- (11-20) Al2O3 surface (space group #160), 6.0 Å thin film: HSE06@PBE theoretical band gap 5.82 eV [observed: bulk Al2O3 (α, R-3c): band gap = 8.8 eV (300 K)]
- Al6As4BiSb (space group C222): HSEsol theoretical band gap 1.48 eV
- (11-20) CdGeN2 surface (space group #156), 6.6 Å thin film: DFT (PBEsol) theoretical band gap 0.24 eV
- (100) orthorhombic perovskite NaSbO3 surface, 11.0 Å thin film: DFT (r2SCAN) theoretical band gap 1.44 eV [observed: bulk NaSbO3 (ilmenite, R-3): band gap = 3.6 eV]
- (010) Al3P2As surface (space group #44), 11.7 Å thin film: HSE06@PBE theoretical band gap 1.73 eV
- Hf3P2S3 (space group #189): revPBE theoretical band gap 0.00 eV
- CdCN2 (space group #12): r2SCAN0 theoretical band gap 4.63 eV
- (11-20) trigonal Ti2C surface (space group #166), 7.6 Å thin film: PBE+rVV10L theoretical band gap 0.00 eV